Calculated properties

formula & space group & theory & average DOS within approximately ±0.2 eV of the Fermi level [states/eV per atom] \\
\hline
orthorhombic ordered Hf0.25Zr0.75Si & Pmmm & r2SCAN meta-GGA & 0.418 \\